DFT results

AM05 run on 2H-CuAlO2 (P63/mmc), neutral Cu-on-Al antisite, 32-atom cell (remark: doubtful: the moment doesn't fit the electron count, so bands are partly filled on this k-mesh) finished: cell spin magnetic moment = 0.553 Bohr magnetons, maximum atom-resolved spin moment = 0.249 Bohr magnetons
PBEsol run on C (Fd-3m), (110) surface, 7.5 Å film, hydrogen-capped finished: γ (relative to bulk and molecular H2) = -0.818 J m⁻²
AM05 run on TaW6 (No. 139) finished: volume per atom = 15.7 Å^3/atom
PBEsol run on (001)-oriented FeGa3 surface (No. 136), 6.5 Å film finished: mean NN distance = 2.381 Å, height difference between the highest and lowest nuclei in the film = 6.219 Å, shortest nearest-neighbor distance = 2.320 Å